First-principles data

## amorphous InGaZnO4, Ga atom (bonded to 4 O; 3.46 Å from the defect) at an O vacancy (charge +2; the missing O was bonded to 1 Ga and 2 Zn; nearest metals Zn at 2.2 Å, Ga at 2.5 Å, Zn at 2.8 Å, Ga at 3.1 Å and Ga at 3.5 Å)
HSE06 on r2SCAN geometries results
remark: such values missed their lab check; a learned potential made the glass
⁷¹Ga C_Q: 25.8 MHz

## amorphous Ga2O3, Ga atom (bonded to 6 O; to 5 O without the defect; 3.71 Å from the defect) at an O vacancy holding one H (charge +1; as H on metal; the missing O was bonded to 3 Ga; nearest metals Ga at 1.9 Å, Ga at 2.2 Å, Ga at 2.3 Å, Ga at 3.3 Å and Ga at 3.7 Å)
LAK on r2SCAN geometries results
remark: such values missed their lab check; a learned potential made the glass
⁷¹Ga C_Q: 13.4 MHz